DFT results

With r2SCAN+rVV10 with HSE06 band edges, we obtain for a Zn (0001)/BeO (10-10) stack (remark: this method failed a lab check: a barrier's change between two metals on one substrate) an n-type Schottky barrier of 4.48 eV and a p-type Schottky barrier of 5.12 eV.
With r2SCAN+rVV10, we obtain for the TaSb2 (20-1)/TiN (100) interface, lattice match 2 a work of separation (WoS) of 1.24 J m⁻², a minimum distance across the interface d_min of 2.85 Å and a contact potential difference Φ(TaSb2) − Φ(TiN) of 2.05 eV.
With r2SCAN+rVV10, we obtain for the TiW (100) [bcc (100)]/ZrSiO4 (110) interface (remark: this method failed a lab check: work of separation) a work of separation (WoS) of 1.66 J m⁻².
Calculations on Pb2(SO4)F2 (space group C2/c) with r2SCAN+rVV10 yield a net magnetization of 0.0 μ_B/atom.
Calculations on monolayer HfSeS stacked on monolayer HfSe2 with r2SCAN+rVV10 with HSE06 band edges (remark: this method failed a lab check: barrier for holes) yield a hole barrier from HfSe2 into HfSeS of 0.259 eV.
Calculations on P63/mmc SrIn2P2(0001) on P63/m Ba4Ta2O9(0001) with r2SCAN+rVV10 yield a work of separation (WoS) of 0.598 J m⁻², a minimum distance across the interface d_min of 2.13 Å and an interfacial dipole of 2.87 eV.
Calculations on the SnSe2 (0001)/orthorhombic BaTiO3 (100) interface with r2SCAN+rVV10 yield a work of separation (WoS) of 0.436 J m⁻² and a minimum distance across the interface d_min of 3.36 Å.
Calculations on the TiS3 (001)/tetragonal BaTiO3 (110) interface with r2SCAN+rVV10 yield a work of separation (WoS) of 0.329 J m⁻², a minimum distance across the interface d_min of 2.84 Å and an interfacial dipole of -0.0178 eV.